Calculated properties

[DFT (r2SCAN)] Ba3Tc3As2O12 (P31m): largest local moment = 1.51 μB, saturation magnetic polarisation Js = 0.00 T, ferromagnetic stabilization energy relative to the lowest competing magnetic order = -227 meV per magnetic atom
[DFT (r2SCAN)] orthorhombic La2EuO3I3 (No. 59) (remark: the magnetic order is undecided): largest local moment = 6.08 μB, saturation magnetic polarisation Js = 0.29 T, ferromagnetic stabilization energy relative to the lowest competing magnetic order = 0.0 meV per magnetic atom
[DFT (r2SCAN)] monoclinic CaVHO2 (No. 15): largest local moment = 1.21 μB, saturation magnetic polarisation Js = 0.00 T, ferromagnetic stabilization energy relative to the lowest competing magnetic order = -135.8 meV per magnetic atom
[r²SCAN+U] orthorhombic LiVF3 (No. 31): largest local moment = 2.26 μB, saturation magnetic polarisation Js = 0.00 T, ferromagnetic stabilization energy relative to the lowest competing magnetic order = -11.8 meV per magnetic atom
[DFT (r2SCAN)] MnFe2S4 (R3m): largest local moment = 3.92 μB, saturation magnetic polarisation Js = 0.43 T, abs(P(EF)) = 6 %, ferromagnetic stabilization energy relative to the lowest competing magnetic order = -246.8 meV per magnetic atom
[r²SCAN+U+rVV10] orthorhombic MnO(OH) (No. 36): largest local moment = 3.32 μB, saturation magnetic polarisation Js = 0.00 T, ferromagnetic stabilization energy relative to the lowest competing magnetic order = -69 meV per magnetic atom
[DFT (r2SCAN)] Li4RhO4 (P42/mcm) (remark: the magnetic order is undecided): largest local moment = 1.42 μB, saturation magnetic polarisation Js = 0.00 T, ferromagnetic stabilization energy relative to the lowest competing magnetic order = 0.0 meV per magnetic atom
[DFT (r2SCAN)] orthorhombic Gd12Co4Cu3 (No. 71): largest local moment = 7.19 μB, saturation magnetic polarisation Js = 2.20 T, abs(P(EF)) = 16 %